Simulation summary

K4Cl2IBr in P2/c, No. 13, 2 + 2 superlattice
functional: PBE0@PBE
calculated electronic band gap: 6.11 eV

SnSe2 (tin(IV) selenide), sheet, two layers, turned 180°, Se over Se
functional: rev-vdW-DF2
calculated electronic band gap: 0.53 eV

MoWSe3Te in P3m1, No. 156, 1 + 1 superlattice
functional: HSE06@PBE
calculated electronic band gap: 1.06 eV

SnPtSe2S2 in P2/m, No. 10, 4 + 4 superlattice
functional: rev-vdW-DF2
calculated electronic band gap: 0.42 eV

BiSbSe2Te, sheet, two layers, parallel, Se over Se
functional: HSE06
calculated electronic band gap: 1.16 eV

W4SeTe7 in Pm
functional: HSE06@PBE
calculated electronic band gap: 1.16 eV

orthorhombic silicon(IV) sulfide
functional: PBE+D3(BJ)
calculated electronic band gap: 2.61 eV

WTe2, sheet, two layers, parallel, Te over Te
functional: rev-vdW-DF2
calculated electronic band gap: 1.11 eV